Calculated properties

| compound | symmetry | method | remark | result |
|---|---|---|---|---|
| 4H-SiC/Al0.9Tm0.1O1.5 interface | - | r2SCAN with hybrid band edges | a learned potential made the glass; this method failed a lab check: barrier for electrons; 4f levels left out | electron barrier 0.943 eV |
| CdTe(111)B deposited on BaTe3(101), lattice match 3 | - | r2SCAN+rVV10 with HSE06 band edges | - | valence offset (film less substrate) 0.443 eV; conduction offset (film less substrate) 0.352 eV |
| 2D heterostructure SnSb2Te4/PtTeS | - | r2SCAN+rVV10 | unreliable, as it has next to no gap | binding energy 17.0 meV/Å²; spacing 3.28 Å; interface dipole -0.695 eV |
| Zr2Ge2SbTe | P4mm | r2SCAN+rVV10 | - | volume 21.2 Å³ per atom |